First-principles data

According to r2SCAN+rVV10, P in I-43d has a calculated density of 3.07 g/cm^3, an E_compound − E_competing phases of 508 meV/atom, an atomization energy per atom of 3.04 eV per atom and a density of states at the Fermi energy of 0.60 per eV per atom. As measured, P (cubic) has a density of 1.83 g/cm³. As measured, P (phase not stated) has a cohesive energy of 315 kJ/mol (atomisation enthalpy).
According to r2SCAN+rVV10, rhombohedral In2TeS in R3m has a calculated density of 5.23 g/cm^3, an E_compound − E_competing phases of 54 meV/atom and an atomization energy per atom of 3.24 eV per atom.